First-principles data

With ωB97M-V//ωB97X-D3(BJ), we obtain for the dissociation of VOBr3 into VBr3 and O in the gas phase (remark: not checked against measurements; unsure, as CCSD(T) disagrees; the double hybrid and the other functionals disagree) a ΔE_diss(0 K) of 5.09 eV.
With r2SCAN ΔSCF on HSE06 geometries, we obtain for a Si atom (bonded to 4 Si at 2.31 to 2.47 Å; 0.0 Å from the defect's centre; 0.5 Å into the Si from the Si/SiO2 interface at the channel's upper face) at a Si dangling bond (backed by three Si) (charge -1; 0.5 Å into the Si from the Si/SiO2 interface at the channel's upper face) in a stack of HfO2/nitrided SiO2 on Si(001) (remark: atoms' shifts narrowly missed their lab check; one small model of the interface; the frozen core made Si's shifts 12% too large in test molecules) a defect-induced shift in the Si 2p binding energy of the same atom of -0.64 eV.
With ωB97M-V/SMD//B3LYP-D4, we obtain for the first transition state in the aqueous cleavage of the Si-O bond of Si(OSi(OH)3)F2-OSi(OH)3 (a cluster model of SiO2) by HF (3 further explicit waters, etchant at 1 mol/L, associative path; at this point: Si-F forms and H transfer) a Wiberg bond index of the Si–O bond to the leaving group of 0.72, a central Si atomic charge (IAO) of 2.04 e, an IAO charge on the leaving O of -1.01 e and a Wiberg bond index (WBI) for the incipient Si–F bond of 0.19.
Calculations on an M-phase (P21/c) HfO2 (-101) film with 8 layers of metal ions and vacuum on both sides (surface oxygen replaced by chlorine (2 Cl per O), 1 O exchanged per side per 35 Å²) with one-shot HSE06 on r2SCAN+rVV10 orbitals and geometries (remark: not checked against measurements) yield a surface energy (mean of both faces, relative to the crystal and free HCl and H2O at 0 K) of 0.45 J/m², an energy above the monoclinic bulk (space group P21/c), with HCl and H2O referenced to the free molecules at 0 K of 122.6 meV per cation, a reaction energy relative to the bare film per O replaced by 2 Cl, consuming HCl and releasing H2O (negative if favorable) of -2.207 eV and an IP − IP_bare (each from the bulk valence band edge and averaged over both faces) of 1.94 eV.